DFT results

crystal  symmetry  case  theory  remark  formation energy [eV]
hafnium titanium molybdenum silicide (HfTiMoSi6)  P2, no. 3  neutral Hf_{Mo} defect, vs. pure elements, 36 atoms/cell  MACE-MPA-0 (machine-learned potential)  -  0.16
palladium thallium hydride (Pd3TlH)  Pm-3m, no. 221  neutral V_{H} defect, vs. pure elements, 40 atoms/cell  vdW-DF-C09  doubtful: it includes the strain energy of another functional's geometry  0.75
Pt3SSe2Te3  Cm, no. 8  neutral Se_{Te} defect (site 1 of 3), vs. pure elements, 27 atoms/cell  MS2  doubtful: it includes the strain energy of another functional's geometry  0.10
lanthanum cobalt telluride (La6CoTe2)  P31m, no. 157  neutral V_{La} defect (14-fold site), vs. pure elements, 27 atoms/cell  PET-OMat-S (machine-learned potential)  -  1.28
Y-Ir-Ga compound Y4Ir4Ga  C2/m, no. 12  neutral V_{Ir} defect (10-fold site), vs. pure elements, 27 atoms/cell  BEEF-vdW  doubtful: it includes the strain energy of another functional's geometry  1.54
InGaSTe  P-6m2, no. 187  neutral O_{i} defect, vs. pure elements, 32 atoms/cell  HSE06+D3(BJ)  doubtful: it includes the strain energy of another functional's geometry  -0.83
ScBi3Sb2Te9  P3m1, no. 156  neutral Cu_{i} defect, vs. pure elements, 45 atoms/cell  DFT-LDA  doubtful: it includes the strain energy of another functional's geometry  0.44
Ag-In-Ga compound Ag6InGa8  R-3, no. 148  neutral Ag_{Ga} defect (9-fold site), vs. pure elements, 30 atoms/cell  DFT (PBEsol)  -  0.08
Mg6Ir  Cmcm  neutral Ir-on-Mg antisite (next to 2 Ir and 7 Mg), 42-atom cell, Ir-rich  DFT-LDA  doubtful: it includes the strain energy of another functional's geometry  0.81
Pd13Tl9  P-3m1  neutral Pd vacancy (site 4 of 4), 44-atom cell, Tl-rich  HSE06 hybrid DFT  doubtful: it includes the strain energy of another functional's geometry  0.09
NbWS3Se  Pm, no. 6  neutral V_{Nb} defect, vs. pure elements, 36 atoms/cell  HSE06+D3(BJ)  doubtful: it includes the strain energy of another functional's geometry  7.60
indium gallium aluminum nitride (In4GaAl3N8)  Cm, no. 8  neutral V_{Al} defect (site 2 of 3), vs. pure elements, 32 atoms/cell  SCAN+rVV10  doubtful: it includes the strain energy of another functional's geometry  9.11